HSE run on MoNi8 (I4/mmm) finished: calculated band gap Eg = 0.0 eV
HSE run on tetragonal ZrW2MoN2 (P4mm), (110) face, 6.4-Å-thick slab finished: DOS within ~0.2 eV of EF = 0.490 states/eV per atom
r²SCAN run on orthorhombic MnCo3B2 (Fmm2) finished: net spin moment = 1.1 μB/atom
mBEEF run on orthorhombic AgInTiS3 (Cmcm) (remark: doubtful: the gap is so narrow that the bands may be crossed or inverted) finished: calculated minimum direct energy gap = 0.137 eV
HSE run on trigonal In2GeSTe2 (P3m1), (11-20) face, 8.3-Å-thick slab finished: electron work function = 4.7 eV
r2SCAN+rVV10 run on triclinic CrGaSe3 (P-1), aluminum incorporated on the gallium sublattice (Al_Ga), 1 out of 6 finished: cell parameter a = 3.727 Å, unit cell dimension b = 6.285 Å, cell length c = 10.11 Å, ⟨d⟩ from the doped site to its 4 NNs = 2.388 Å, relative change in volume per atom = 0.080 %
r2SCAN-L run on Ta4In (I4/m), (001) surface, 6.9 Å film (remark: doubtful: it includes the strain energy of another functional's geometry) finished: surface energy σ = 2.3 J/m²
WC run on monoclinic W2Pt4Ni3 (C2/m), (100) face, 8.1-Å-thick slab finished: electron work function = 4.0 eV
HSE06+D3 run on Bi2Te3 (R3m) finished: cell parameter a = 4.360 Å, cell length c = 31.95 Å, theoretical density = 7.585 g cm⁻³, mean nearest-neighbour distance = 3.083 Å, average interlayer spacing = 10.65 Å [expt.: Bi2Te3 (tellurobismuthite, R-3m): density = 7.74 g/cm³]
r²SCAN run on BaMgAu2Ga (I-4m2), Cd substituting for Au, 1 in 10 finished: DOS within ~0.4 eV of EF = 0.529 states/eV per atom
MS-B86bl run on tetragonal TaRh4Al5 (P4/mmm) finished: DOS within ~0.4 eV of EF = 0.311 states/eV per atom
optB88-vdW run on rhombohedral AlCl3 (R-3), 2D form, 1-layer slab finished: electron affinity (EA) = 2.5 eV
HSE run on orthorhombic Li5CrCl8 (Cmmm) finished: calculated max. energy gap near EF = 4.203 eV, calculated E_LUMO − E_HOMO = 4.203 eV, maximum local spin moment = 2.967 Bohr magnetons
HSE run on monoclinic Co2Pt6Ni4Al11Cd (Cm) (remark: not the ground state) finished: DOS within ~0.4 eV of EF = 0.224 states/eV per atom, near-EF spin polarization = 3.86 %, maximum local spin moment = 1.758 Bohr magnetons
GGA-PBEsol run on LaZn3N3 (P63/mmc), Ga substituting for Zn (4-fold site), 1 in 18 (remark: doubtful) finished: total spin magnetic moment of the cell = 0.250 Bohr magnetons, maximum local spin moment = 0.032 Bohr magnetons
AM05 run on tetragonal Ag4Cu (P4/nmm), (100) face, 11.4-Å-thick slab finished: DOS within ~0.2 eV of EF = 0.308 states/eV per atom
MACE-MPA-0 (machine-learned potential) run on Mo2CrIr5 (Amm2), neutral Mo-on-Ir antisite (site 2 of 3), 32-atom cell, from the pure elements finished: E_form = 0.5 eV
r²SCAN run on Rb2TiCl4Br2 (I4/mmm), Se substituting for Cl, 1 in 16 finished: ΔE_sub = 2.7 eV
HSE run on B2 CoSi, iron incorporated on the silicon sublattice (Fe_Si), 1 out of 16 finished: ΔE_sub = -1.2 eV
WC run on tetragonal La3Ni2N3P2 (I4/mmm) finished: DOS within ~0.2 eV of EF = 0.337 states/eV per atom
PET-OMat-S (machine-learned potential) run on SrGa5 (P6/mmm), (11-20) surface, 6.8 Å film finished: surface energy σ = 0.5 J/m²
LDA run on monoclinic Y2Pd2Cu3 (C2/m), (100) face, 13.3-Å-thick slab finished: electron work function = 3.2 eV
HSE run on monoclinic Fe2IrRh6 (C2/m), (100) face, 12.4-Å-thick slab finished: calculated band gap Eg = 0.0 eV
GGA-PBEsol run on SrPdTe (P-6m2) finished: compression modulus = 60 GPa